Computed values

According to PBEsol, a neutral nitrogen-site vacancy (site 3 of 3) in trigonal Nb4VC2N3 (space group P3m1) (40 atoms/cell) has a density of states within about 0.4 eV of the Fermi level of 0.471 states/eV per atom. At the HSE06 level, Si substituting for Al in In3GaAl2Sb6 (space group P2) (1 in 4) (remark: doubtful) shows a substitution energy of 1.81 eV. At the BEEF-vdW level, the (110) face of tetragonal Ni4AgAl5 (space group P4/mmm) (d_slab = 8.1 Å) (remark: doubtful: it includes the strain energy of another functional's geometry) shows a surface energy of 1.48 J/m². According to PBEsol, cubic Ta7Ag (space group Im-3m) has a reflectance at 589 nm of 64.36 % and a refractive index at 193 nm of 1.221. At the LDA level, the (101) face of tetragonal U2BiN2 (space group I4/mmm) (d_slab = 3.7 Å) shows a work function of 2.82 eV. At the rVV10 level, an antimony-on-selenium substitution (site 5 of 7) in monoclinic W3MoSe7Te (space group Pm) (sublattice concentration 1/28) shows a substitution energy of 2.00 eV. At the r2SCAN level, the (100) face of tetragonal EuCuGa3 (space group I4mm) (d_slab = 8.4 Å) (remark: not the ground state) shows a surface energy of 1.09 J/m². According to HSE06, the (010) face of orthorhombic Sr3SSe2 (space group Immm) (d_slab = 6.1 Å) has an ionization potential of 5.09 eV. According to rVV10, a 2D form of monoclinic TaWS3Se (space group Cm) (1 layer thick) has a density of states within about 0.2 eV of the Fermi level of 0.522 states/eV per atom. At the r2SCAN level, MnSnSe4 (space group P-1) shows a density of states within about 0.4 eV of the Fermi level of 0.229 states/eV per atom, a spin polarisation near the Fermi level of 33.80 % and a largest spin moment on one atom of 3.441 μB. According to r2SCAN, orthorhombic Ba3Sr5Mg (space group Imm2) has a formation energy of 0.03 eV per atom. At the HSEsol level, a 2D form of rhombohedral AsP (space group R-3m) (1 layer thick) (remark: doubtful: this k-mesh is coarse for a metal) shows an ionization potential of 6.12 eV. At the r2SCAN level, monoclinic Mn2Fe4Co (space group C2) shows a volume of 12.6 Å³ per atom. According to optPBE-vdW, tetragonal Fe4Co3 (space group I4/mmm) has a density of states within about 0.2 eV of the Fermi level of 0.780 states/eV per atom, a spin polarisation near the Fermi level of -64.48 % and a largest spin moment on one atom of 2.710 μB. According to HSE06, a gold-on-tungsten substitution in 2H-WTe2 (sublattice concentration 1/8) (remark: doubtful) has a net spin moment of the cell of 0.500 μB and a largest spin moment on one atom of 0.511 μB. In experiments on Rh (Fm-3m), the vacancy formation energy is 1.71 eV. At the PBEsol level, a neutral single vacancy in hexagonal close-packed Rh (36-atom supercell, referenced to the pure elements) shows a formation energy of 1.72 eV. At the LDA level, the neutral nitrogen interstitial in tetragonal BaAgGa6 (space group P4/mmm) (32 atoms/cell) (remark: doubtful: the average over energy may be far from the value at the Fermi level itself, and can even change the other way) shows a density of states within about 0.4 eV of the Fermi level of 0.282 states/eV per atom. At the LDA level, a neutral tin self-interstitial in hexagonal Sc2SnN (space group P6_3/mmc) (32-atom supercell, referenced to the pure elements) (remark: doubtful: it includes the strain energy of another functional's geometry) shows a formation energy of 6.01 eV. At the r2SCAN+D3(BJ)-ATM level, a neutral platinum-site vacancy in cubic V6PtGa (space group Pm-3) (32-atom supercell, referenced to the pure elements) shows a formation energy of 5.38 eV. At the PBEsol level, tetragonal Mg5Ni (space group P4/mmm) shows a bulk modulus of 47 GPa. According to HSE06, a (11-20) film of LiCrSe2 (about 7 Å thick ({110} on the underlying cubic axes)) has a net magnetic moment of 0.75 μB per atom. According to PBEsol, a bismuth-on-germanium substitution in orthorhombic Ta3GeN (space group Cmcm) (sublattice concentration 1/6) has a substitution energy of 2.92 eV. According to HSE06, monoclinic Ba4Pd5Rh3Cd4 (space group Cm) has a calculated band gap of 0.00 eV. At the PBEsol level, the (110) surface of SiN2 (space group Pa-3) (9.4 Å film) shows an electron affinity of 5.00 eV.